DFT results

HSE run on interstitial N near the interface of SiO2 on Si3N4, 1.7 Å into the amorphous SiO2 from interface 1, bonded to 3 Si at charge +1, bonded to 2 Si at charge -3 (remark: one site in one model; includes a wider rearrangement of the stack; the defect moves or rebonds away from this site; not converged with the cell's size; its depth differs with its charge; this method missed its lab check; includes rebonding) finished: ε_vert(0→-1) − E_VBM(a-Si3N4) = 3.77 eV, Franck-Condon relaxation energy in charge state -1 after the vertical transition from 0 = 2.76 eV, configuration-coordinate difference ΔQ between the 0 and -1 charge states = 18.6 amu^½ Å